1. the reaction Ru(CH2CHCH2)* + O* → Ru* + CH2CHCH2O* on Ru(0001): optB88-vdW//rev-vdW-DF2 (remark: the same calculation in rev-vdW-DF2 missed its lab check; the saddle is only one stage's, and another may be higher; DFT didn't follow the whole path) activation energy E_a (reference: reactants adsorbed separately) 2.04 eV
2. surface reaction MoO(OH)I2(ads) + H(ads) → MoOI2(ads) + H2O(ads) on Mo(111): r2SCAN+rVV10//rev-vdW-DF2 (remark: the same calculation in rev-vdW-DF2 missed its lab check; the barrier may be far too high, as the path may not begin at the reactant's lowest pose; probably too high; only an estimate, as no saddle converged) activation energy E_a (reference: reactants adsorbed separately) 2.67 eV